DFT results

According to PET-MAD-S 1.6 (machine-learned potential), ZrB [Pnma, orthorhombic] (in the TiB lattice) has a bulk elastic modulus of 333 GPa. According to HSE06, antifluorite Rb2O has a Poisson's ratio (Voigt–Reuss–Hill average) of 0.344, a longitudinal sound velocity vl (polycrystalline) of 3.119 km s⁻¹, a transverse elastic wave velocity in the polycrystal of 1.522 km s⁻¹ and a θD^el of 172.0 K. According to HISS, C14H24Si2 [C2/m, monoclinic] (at 1.5 GPa) has a computed minimum vertical band gap of 6.000 eV and a hole effective mass mh* harmonically averaged over directions of 2.334 m_e. According to GGA-PBEsol, TiMoN [I4_1md, tetragonal] (under uniaxial strain of +2% in the [110] direction, other dimensions fixed) has an average DOS within approximately ±0.2 eV of the Fermi level of 0.878 states/eV per atom, a total energy per atom referenced to zero strain of 5.893 meV atom⁻¹ and a tension-positive uniaxial stress of 7.939 GPa. At the rVV10 level, Cd2Pb4I11Br [Pm] shows a mass per unit volume of 5.846 g/cm³, an average nearest-neighbor distance of 3.171 Å, a unit-cell parameter a of 7.712 Å, a unit-cell edge length b of 4.478 Å, a c-axis lattice parameter of 20.94 Å and a conventional unit-cell parameter β of 96.69 degrees. At the HSE06 level, Ta3WS6 [R3, rhombohedral] shows an average DOS within approximately ±0.2 eV of the Fermi level of 0.403 states/eV per atom. According to GW (G0W0@PBEsol), rutile-type ZrO2 has a computed bandgap energy of 5.3 eV. When ZrO2 (phase not stated) is measured, the band gap is 5.8 eV (gate oxide). According to r²SCAN, Nb8Ti [I4/mmm, tetragonal] (-3.6% biaxial strain parallel to (100), zero out-of-plane strain) has an average nearest-neighbor distance of 2.772 Å, a minimum distance from Ti to its nearest neighbors of 2.784 Å and a first-shell Ti bond distance (max.) of 2.784 Å.